Compound, Symmetry, System, Method, Remark, Result, measured
SnSi2O6, "C222, orthorhombic", -, SCAN, doubtful: it includes the strain energy of another functional's geometry, formation energy per atom -2.49 eV/atom, -
LaIn3, "Pm-3m, cubic", -, DFT-PBEsol, -, compression modulus 59 GPa, -
GaAl2N2As, "Imm2, orthorhombic", -, DFT (LDA), -, cell volume per atom 13.4 Å3/atom, -
CuZr, "Pm-3m, cubic", -, PET-MAD-S 1.6 (machine-learned potential), -, cell volume per atom 17.2 Å3/atom, -
BaCeNCl3, "Ima2, orthorhombic", -, DFT-PBE, doubtful, mh* (harmonic average over directions) 2.813 m_e, -
Mg4ZrSnO8, P2/m, +4.5% biaxial strain in the (001) plane, DFT-PBEsol, -, E_strained − E_unstrained 34.11 meV atom⁻¹; average of the two in-plane principal stresses (tension taken as positive) 9.964 GPa, -
Hf2NbO6, P-3m1, -, MACE-MPA-0 (machine-learned potential), -, compression modulus 272 GPa, -
CdMnSe2, "Pm, monoclinic", -, AM05, -, largest local magnetic moment (spin contribution) 4.132 μ_B, -
Ni3Cu2Al5, P4/mmm, -3% uniaxial strain along [110], PET-OMat-S (machine-learned potential), -, cell volume per atom 12.4 Å3/atom, -
Nb6Mn8Ni8Si7, "Fm-3m, cubic", -, DFT-PBE, -, magnetic moment 0.32 μ_B/atom, -
AlN, F-43m, -, DFT-PBE, -, energy relative to wurtzite 21.44 meV atom⁻¹, -
TaPtSe2Te2, "P2/m, monoclinic", -, PET-OMat-S (machine-learned potential), doubtful: it includes the strain energy of another functional's geometry, formation energy per atom -0.31 eV/atom, -
EuIrAs, "P213, cubic", -, PBE+U, -, length of lattice vector a 6.550 Å, -
cubic BaTiO3, Pm-3m, -, MACE-MPA-0 (machine-learned potential), -, compression modulus 172 GPa, bulk modulus 200 GPa (cubic perovskite)
MnBi2S4, -, "nanosheet, strained +1% along both in-plane axes", WC, -, largest local magnetic moment (spin contribution) 4.242 μ_B, -
Zn4SeTe3, P3m1, -, SevenNet-l3i5 (machine-learned potential), -, formation energy per atom -0.52 eV/atom, -
PtSe2, -, nanosheet, DFT-r2SCAN, -, conduction band minimum below the vacuum level 4.39 eV, -
FeNiB, "Ima2, orthorhombic", -1.2% [010] uniaxial strain, DFT-PBEsol, -, cell volume per atom 8.6 Å3/atom, -
CdSnSeTe, P3m1, -, PET-OMat-S (machine-learned potential), -, lowest zone-center optical phonon frequency (negative if imaginary) 39.88 cm-1, -
Sc3InN4, "P4/mmm, tetragonal", +2% [100] uniaxial strain, DFT-PBEsol, without LO-TO splitting, ω_max(Γ) 619 cm-1, -
Sc3Y3AlN7, "Cm, monoclinic", lattice fixed to that of Sc3In3AlN7, r2SCAN+rVV10, -, computed bandgap 0.43 eV, -
TaReSe4, "P-6m2, hexagonal", at 1 GPa, rSCAN, -, density of electronic states g(E) within roughly 0.2 eV on either side of the Fermi level 0.725 states/eV per atom, -
CdZnO2, "R3m, rhombohedral", -1% biaxial strain parallel to (0001), DFT-PBEsol, -, lattice strain Δd/d0 of the (0001) planes 0.890 %, -
W2GeSiO8, "Pmmm, orthorhombic", strained +2.25% in shear between [001] and [100], DFT-PBE, -, density of electronic states g(E) within roughly 0.4 eV on either side of the Fermi level 0.327 states/eV per atom; E_strained − E_unstrained 2.218 meV atom⁻¹; tangential stress 3.036 GPa, -